At the DD-PBE0 on HSE06 geometries level, Tc substituting for Al in wurtzite AlN (net charge -2, S = 2 spin state, roughly Cs-symmetric) shows a summed spin population Σρ(Al) of 0.39 electrons, a summed spin population Σρ(N) of 0.69 electrons and a summed spin population Σρ(Tc) of 2.92 electrons.
At the PBEsol on HSE06 geometries level, Ga substituting for Al paired with Mg substituting for Al in α-Al₂O₃ (spin-3/2 center with charge +2 and roughly C1 symmetry) shows a summed spin population Σρ(Al) of -0.03 electrons, a summed spin population Σρ(Ga) of 0.00 electrons, a summed spin population Σρ(Mg) of 0.00 electrons and a summed spin population Σρ(O) of 3.03 electrons.
According to PBEsol on HSE06 geometries, Al substituting for Ti paired with the H interstitial in rutile (TiO₂) (spin-1/2 center with charge -1 and roughly C1 symmetry) has a summed spin population Σρ(Al) of 0.00 electrons, a summed spin population Σρ(H) of 0.00 electrons, a summed spin population Σρ(O) of 0.03 electrons and a summed spin population Σρ(Ti) of 0.97 electrons.
At the HSE level, Al substituting for Y paired with the H interstitial in bixbyite Y₂O₃ (charge state +2, total spin 1/2, Y site with CN = 6 (avg. Y–O 2.28 Å), point group ≈ C1) shows a summed spin population Σρ(Al) of -0.01 electrons, a summed spin population Σρ(H) of 0.00 electrons, a summed spin population Σρ(O) of 1.03 electrons and a summed spin population Σρ(Y) of -0.03 electrons.
At the HSE level, a substitutional Al atom paired with a substitutional Al atom in C (#227) (+1 charge state, S = 1/2, symmetry close to Cs) shows a summed spin population Σρ(Al) of 0.05 electrons and a summed spin population Σρ(C) of 0.95 electrons.
At the HSE level, Al substituting for Sn paired with Sb substituting for Sn in cassiterite (SnO₂) (spin-1/2 center with charge +1 and roughly C1 symmetry) shows a summed spin population Σρ(Al) of -0.01 electrons, a summed spin population Σρ(O) of 1.02 electrons, a summed spin population Σρ(Sb) of 0.00 electrons and a summed spin population Σρ(Sn) of -0.02 electrons.